First-principles data

Pd12Au3Ge (#123)
functional: DFT-r2SCAN
distance between the nearest palladium and germanium atoms: 2.69 Å
closest Pd–Pd contact distance: 2.69 Å
distance between the nearest palladium and gold atoms: 2.80 Å

C24H26N2O18 (#2)
functional: r2SCAN+rVV10
distance between the nearest hydrogen and oxygen atoms: 0.97 Å
distance between the nearest hydrogen and nitrogen atoms: 1.03 Å
distance between the nearest carbon and hydrogen atoms: 1.08 Å
distance between the nearest carbon and oxygen atoms: 1.22 Å
closest C–C contact distance: 1.39 Å

BaPt2As2 (#12)
functional: DFT-r2SCAN
distance between the nearest platinum and arsenic atoms: 2.50 Å
distance between the nearest barium and arsenic atoms: 3.28 Å

Rb3Y3PuTe8 (#166)
functional: r2SCAN+rVV10
distance between the nearest yttrium and tellurium atoms: 3.08 Å
distance between the nearest plutonium and tellurium atoms: 3.09 Å
distance between the nearest rubidium and tellurium atoms: 3.62 Å

TlEu2S3 (P-3m1)
functional: r2SCAN+rVV10
distance between the nearest europium and sulfur atoms: 2.78 Å
distance between the nearest thallium and sulfur atoms: 3.24 Å

Y2NpPuO8 (Pmmm)
functional: DFT-r2SCAN
distance between the nearest neptunium and oxygen atoms: 2.17 Å
distance between the nearest plutonium and oxygen atoms: 2.30 Å
distance between the nearest yttrium and oxygen atoms: 2.31 Å

Ti2MoSn (P4/mmm)
functional: DFT-r2SCAN
distance between the nearest titanium and molybdenum atoms: 2.75 Å
distance between the nearest titanium and tin atoms: 2.90 Å

Sc2PtCu2AuAl2 (#115)
functional: DFT-r2SCAN
distance between the nearest copper and aluminum atoms: 2.71 Å
distance between the nearest platinum and aluminum atoms: 2.71 Å
distance between the nearest scandium and copper atoms: 2.72 Å
distance between the nearest scandium and platinum atoms: 2.72 Å
distance between the nearest scandium and gold atoms: 2.75 Å